crystal, space group, case, theory, remark, highest zone-center phonon frequency [cm⁻¹]
CaYSeS, R3m, +3.6% shear strain between [0001] and [1-100], hybrid DFT (HSE06), without LO-TO splitting, 296
antiperovskite Ca3SnO, Pm-3m, "-4.5% uniaxial strain along [111], other dimensions held", DFT-PBEsol, without LO-TO splitting, 334
LiS8, "P-1, triclinic", -, rVV10, without LO-TO splitting, 665
Ni2PbO4, "Fd-3m, cubic", -, DFT-PBEsol, doubtful; without LO-TO splitting, 590